Simulation summary

Formula, Symmetry, Case, Theory, Remark, Result
chalcopyrite cadmium tin diarsenide, -, -0.8% biaxial strain in the (110) plane, MACE-MPA-0+D3(BJ) (machine-learned potential), -, lowest optical phonon at the zone centre (negative if imaginary) 22.55 cm⁻¹
MgScRh, P-62m, -, DFT (r2SCAN), -, calculated band gap 0.00 eV
Zr2CuH2, "I4/mmm, tetragonal", -, HISS, doubtful: it relaxed to a cell whose proportions differ from the given one's by over 8%, density of states within about 0.2 eV of the Fermi level 0.230 states/eV per atom
SrZnAsF, P4/nmm, on the lattice of BaZnAsF, DFT-PBEsol, doubtful, lowest optical phonon at the zone centre (negative if imaginary) 49.53 cm⁻¹
KMgBi, "P4/nmm, tetragonal", at 8 GPa, DFT (r2SCAN), -, volume 27.2 Å³ per atom
antiperovskite Ca3SnO, "Pm-3m, cubic", -0.75% biaxial strain in the (111) plane, rev-vdW-DF2, without LO-TO splitting, highest zone-center phonon frequency 337 cm⁻¹
hafnium trisulphide, "P21/m, monoclinic", -, optB88-vdW, -, lowest optical phonon at the zone centre (negative if imaginary) 65.42 cm⁻¹
InAlO3, "R-3, rhombohedral", -, SCAN, -, hole mass (harmonic mean over directions) 2.197 m_e
LiCuS, "Cmcm, orthorhombic", -, hybrid DFT (HSE06), -, volume 14.8 Å³ per atom
K3BiF6, "R3, rhombohedral", -, vdW-DF-cx, -, shear modulus (Hill average) 10.68 GPa; Young's modulus (Hill average) 28.99 GPa; elastic constant C11 60.35 GPa; elastic constant C12 36.30 GPa; elastic constant C13 25.67 GPa; elastic constant C33 32.51 GPa
Mg3CdIn2Bi2, "Fmmm, orthorhombic", -, DFT (r2SCAN), -, mean distance from Cd to its 12 nearest neighbours 3.308 Å
ZnNbF6, "P312, trigonal", +2.4% biaxial strain in the (0001) plane, OFR2, -, volume 12.9 Å³ per atom
WZrS2Se2, "P3m1, trigonal", "+1.6% biaxial strain in the (0001) plane, other dimensions held", r²SCAN+rVV10, -, lowest optical phonon at the zone centre (negative if imaginary) 20.27 cm⁻¹
K2Na2Cd4Bi3As, "I4mm, tetragonal", -, DFT-PBEsol, -, transverse speed of sound in a polycrystal 1.245 km/s; elastic Debye temperature 134.5 K
Cd2GeSe4, "I-42m, tetragonal", +0.8% biaxial strain in the (001) plane, DFT (r2SCAN), -, "energy relative to the unstrained cell 0.278 meV/atom; mean in-plane stress, positive in tension 0.195 GPa"
Cu2InGaTe4, I-42m, -, DFT (r2SCAN), doubtful: the gap is so narrow that the bands may be inverted, mean electron effective mass 0.16 electron masses